DFT results

At the HSE06 level, a (101)-oriented film of Zn4Cu4Ca (~11 Å thick, indexed on the ordered crystal's axes, outermost Cu replaced by Li) shows a density of electronic states g(E) within roughly 0.2 eV on either side of the Fermi level of 0.372 states/eV per atom.
According to r²SCAN, the neutral zinc vacancy (V_Zn) (site 1 of 2) in ordered Mg0.125Cd0.125Zn0.75Se (space group P-4m2) (32 atoms per supercell) (remark: doubtful: the moment doesn't fit the electron count, so bands are partly filled on this k-mesh) has a total magnetic moment per cell of 0.890 μB and a maximum local spin moment of 0.157 μB.